First-principles data

Calculations on the aqueous species ScF(OH)(H2O)4⁺ (octahedral, spin multiplicity 1) with ωB97M-V/SMD//B3LYP-D4 with no outer waters yield a Sc IAO atomic charge of 1.43 e, an IAO partial charge on coordinated F of -0.61 e, a partial charge on the hydroxide ligand from intrinsic atomic orbital analysis of -0.51 e, an average H2O ligand charge (IAO) of 0.17 e and an IAO partial charge of the most positively charged hydrogen atom of 0.442 e. Calculations on a shorted metal-ferroelectric-metal structure of Pca2_1 Hf0.5Zr0.5O2(111) with N-terminated WN(0001) as top and bottom electrodes (6 cation planes thick, ordered alloy, NiAs-type WN strained to fit the film, abrupt single-domain model, polarization counted from cubic fluorite, at the interface that the polarization points toward) with r²SCAN+rVV10 (remark: not checked against measurements; an electrode reconstructed) yield a vertical distance between the outermost film cations and the electrode's surface plane of 2.13 angstrom, a first-layer buckling of the electrode of 0.20 angstrom, an areal charge density σ of the nearer electrode half from Bader analysis of -3.47 e/nm², an average net charge on the film's outermost oxygen atoms from Bader analysis of -1.07 e and a signed distance from the film's outermost cation plane to its outermost oxygen atom (outward positive) of 0.87 angstrom. With hybrid DFT (HSE06), we obtain for a substitutional titanium impurity at the silicon site (Ti(Si)) in orthorhombic Si2N2O (Cmc21, orthorhombic) (charge -1, spin 1/2, about C1 symmetry, nucleus: Si with 1 O at 1.64 Å and 3 N at 1.67 to 1.74 Å, 3.09 Å from the atom with the most spin) (remark: the isotropic part lacks core polarization) a weakest principal silicon-29 hyperfine coupling of -31.4 MHz, a middle principal silicon-29 HFC value by magnitude of -31.9 MHz and a largest-magnitude principal value of the ²⁹Si hyperfine tensor of -36.7 MHz. Calculations on BaAg5 (P6/mmm) (r2SCAN structure) with r²SCAN+SOC yield a ⟨v_F⟩ of 7.69 ×10⁵ m/s. Calculations on gaseous Ni(CO)2(N2) (name: dicarbonyl(dinitrogen)nickel) with ωB97X-D3(BJ) yield a Hirshfeld charge q(Ni) of -0.01 e, a Hirshfeld group charge per coordinated carbonyl of -0.03 e and a Hirshfeld charge on the dinitrogen ligand of 0.07 e. With r²SCAN on r²SCAN+rVV10 geometries, we obtain for reacted SiCl4 (split into Cl3Si (on O and Zn) and Cl (on Ga)) on bare a-InGaZnO4 surface (surface coverage 0.86 nm⁻²) (remark: one small patch, and a learned potential made the glass; other products may be lower) a change in the vacuum energy level from the adsorbate-free to the adsorbate-covered surface of -0.04 eV. Calculations on the etch step (*O)3SiF + COF2(g) → (*O)2SiF2 + *OCOF (COF2 breaking the Si-O back bond) on low-cristobalite SiO2(101) surface with 4.9 F per 100 Å² (supercell cross-section 1.63 nm²) with transition-state theory on HSE06-D3(BJ)//r²SCAN+rVV10 with a CCSD(T) cluster correction (remark: r2SCAN+rVV10 missed its lab check on barriers) yield a log10 of the forward rate per vacant site (s⁻¹) from the gas at a reactant partial pressure of 1 Torr and 25 °C of -33.2, a log10 of the forward rate per vacant site (s⁻¹) from the gas at a reactant partial pressure of 1 Torr and 250 °C of -18.6, a log10 of the forward rate per vacant site (s⁻¹) from the gas at a reactant partial pressure of 1 Torr and 600 °C of -10.7, a log10 k (k in s⁻¹, reaction from the adsorbed state, 25 °C) of -26.3, a log10 k (k in s⁻¹, reaction from the adsorbed state, 250 °C) of -10.5 and a log10 k (k in s⁻¹, reaction from the adsorbed state, 600 °C) of -2.0. With DFT (r2SCAN), we obtain for an O atom (bonded to 2 In, 1 Ga and 1 Zn; 3.03 Å from the defect) at an O vacancy (charge 0; the missing O was bonded to 2 In, 1 Ga and 1 Zn; nearest metals Ga at 1.7 Å, Zn at 1.7 Å, In at 2.5 Å, In at 3.0 Å and Ga at 3.5 Å) in amorphous In-Ga-Zn-O (In:Ga:Zn = 5:1:3) (remark: not checked against measurements; a learned potential made the glass; with the core hole its sign may differ) a ΔE_B(O 1s, initial state) with respect to the pristine-film O average of 0.88 eV and an initial-state ΔBE(O 1s) vs. the same atom without the defect of -0.01 eV. With r²SCAN+rVV10, we obtain for a surface O atom (bonded to Al, and to Mo of the adsorbate; 0.6 Å above the adsorbate-free surface's top heavy atom) beside the adsorbed product of the step O-H* + MoCl5 → O-MoCl4* + HCl on hydroxylated α-Al2O3(0001) slab carrying 15.3 bridging OH groups per square nanometer of surface (surface coverage 0.73 nm⁻²) (remark: the product may have lower forms) an O–Al bond length of 2.10 angstrom and a bond length between surface O and adsorbate Mo of 1.71 angstrom. Calculations on gaseous AuBr⁺ (doublet, cation of: gold monobromide) with ωB97X-D3(BJ) yield a Hirshfeld charge q(Au) of 0.64 e, a Hirshfeld charge q(Br) of 0.36 e, a spin population (Hirshfeld) of the gold atom of 0.13 and a spin population (Hirshfeld) of the bromine atom of 0.87. With HSE06-D3(BJ)//r²SCAN+rVV10, we obtain for the etch step (*Ge)(*Si)GeCl2 + Cl2(g) → (*Ge)GeCl3 + *SiCl (Cl2 breaking the Ge-Si back bond; once the site has reacted with 1 Cl2) on (100)-oriented Si0.5Ge0.5 with a 2×1 surface whose dimer atoms each carry one Cl (at the Ge that starts bonded to Cl at 2.18, Cl at 2.27, Si at 2.44 and Ge at 2.52 Å, whose 2.44 Å bond breaks, 1.22 nm² cell) (remark: includes the strain of a crowded layer; its k-points omit Γ, so the gap may be too wide; one random arrangement of the alloy) a calculated energy gap E_g of the thin slab with its surface states prior to the reaction of 1.85 eV, a vacuum-referenced highest occupied eigenvalue of the slab prior to the step of -6.56 eV, a vacuum-aligned LUMO level of the starting slab of -4.71 eV, a calculated HOMO–LUMO gap of the thin slab after the step (including surface states, any gaseous product removed) of 1.97 eV, a top of the slab's occupied states relative to vacuum at the end of the step, with any evolved gas removed of -6.83 eV and a lowest unoccupied orbital energy ε_LUMO of the slab relative to E_vac (post-step, any volatile product removed) of -4.86 eV. Calculations on C5Me5H adsorbed on bare Cu(111) (not dissociated, surface concentration 1.14E14 cm-2) with r²SCAN+rVV10 yield a shortest bond from adsorbate H to surface Cu of 2.08 angstrom, a largest Δd(C-H) on adsorption of 0.018 angstrom and a largest C-C bond length change upon adsorption of 0.010 angstrom. With r²SCAN ΔSCF on HSE06 geometries, we obtain for a Si atom (bonded to 3 O at 1.64 Å and 1 Ge at 2.46 Å; 1.4 Å into the amorphous SiO2 from the interface) in a stack of film of SiO2 on (001) Si0.5Ge0.5 fully strained to Si (remark: atoms' shifts narrowly missed their lab check; one small model of the interface; the alloy is an ordered stand-in; the frozen core made Si's shifts 12% too large in test molecules; includes this model's interface dipole) an E_B − ⟨E_B⟩ for Si 2p (average taken inside the Si0.5Ge0.5) of 3.13 eV. With DFT (r2SCAN), we obtain for B-doped layered hexagonal GaN (8.33% of cation sites, layers held flat) (-1% biaxial strain relative to the wurtzite phase's (0001) plane, one Ga44B4N48 SQS cell) (remark: not checked against measurements) an energy relative to the wurtzite film of 502.0 meV per formula unit. With rev-vdW-DF2, we obtain for Mo substituting for one Al atom at a depth of 2.8 Å in Al-terminated RuAl(100) (remark: this method missed its lab check on pure metals) a substitution energy of Mo for Al relative to bulk Mo and bulk Al of 0.86 eV and an E_seg (vs. equivalent site 5.8 Å deep, negative when this site is preferred) of 0.25 eV. With hybrid DFT (HSE06), we obtain for interstitial hydrogen in amorphous indium gallium tin oxide (In:Ga:Sn = 4:1:1) (sample #1, 155 atoms) (remark: a learned potential made the glass; the activation energy is too high, to judge by measurements) a long-range migration barrier from the lowest-energy site, charge state +1 of 1.47 eV. Calculations on an antiparallel bilayer of HfSe2 on ZrSe2 in AbC CbA stacking (site order bottom to top, uppercase = anion, coherently strained layers) with optB86b-vdW (remark: not checked against measurements; sensitive to the choice of valence shells) yield an energy referenced to the AbC AcB stacking order of 70.21 meV per unit cell and an interlayer separation measured between the facing planes of atoms of 3.597 angstrom. Calculations on the asymmetric 52.2° grain boundary (3 -4 0)/(2 -11 10) (Σ75) in bcc Ta with DFT (r2SCAN) (remark: may depend on the cell's size) yield a largest interstitial site radius, center to nearest nucleus of 2.15 angstrom. With rev-vdW-DF2, we obtain for the reaction cyclo[C(CCH2)CCHCHCH]* → cyclo[CCCHCHCH]* + CH2C* on Si-terminated NiSi2(111) a C–C separation in the transition state of the bond undergoing scission of 2.42 angstrom, a magnitude of the imaginary frequency at the transition state in the rigid-slab approximation of 229 1/cm, a Bader charge on the adsorbate in the transition state (net) of -2.77 e and a zero-point vibrational energy correction to the forward reaction barrier of -0.10 eV. With rev-vdW-DF2, we obtain for the reaction Ru(chd)(CO)3* → Ru(chd)(CO)2* + CO* on Ru(10-15) (chd: 1,3-cyclohexadiene) (remark: this method missed its lab check; it probably has a faster way to split) an activation energy (E_a) relative to the adsorbed reactant state of 0.07 eV and a transition-state energy referenced to the vapour-phase reactant of -4.00 eV. With r²SCAN on HSE06 geometries, we obtain for interstitial Fe in β-Si3N4 (P63/m) (charge 0, spin 1, about S6 symmetry, nucleus: N with 3 Si at 1.73 Å, 4.44 Å from the atom with the most spin, mean of 6 alike) (remark: in a test radical the isotropic part was over 25% off the all-electron value) a ¹⁴N isotropic hyperfine coupling constant of -0.48 MHz and a dipolar hyperfine coupling T of ¹⁴N (A∥ = A_iso + 2T) of 0.06 MHz. Calculations on one Ru adatom on O/Mo(110) (θ_O = 0.5 ML, 2×1 order, O in threefold hollows) with r²SCAN+rVV10 (remark: this method missed its lab check on metal adatoms; one such structure, met by chance) yield a ΔE_ads relative to the free atom, after incorporation into or rearrangement of the surface of -5.073 eV. Calculations on the gas-phase reaction Co(iPr-amd)2 → Co(iPr-amd) + iPr-amd (iPr-amd: N,N'-diisopropylacetamidinate) with ωB97M(2)//PBE0-D3(BJ) (remark: not checked against measurements) yield a ΔH_rxn at 298 K of 404.3 kJ mol⁻¹. With hybrid DFT (HSE06), we obtain for a Si atom (bonded to 3 Si at 2.39 to 2.44 Å; 0.0 Å from the defect's centre; 0.5 Å into the Si from the interface) at a Si dangling bond (backed by three Si, a model of the Pb1 centre) (charge -1; 0.5 Å into the Si from the interface) in a stack of model structure 4 for the SiO2-on-Si(001) system (remark: one small model of the interface) an IAO-derived net atomic charge q(Si) in the ground state of -0.37 e.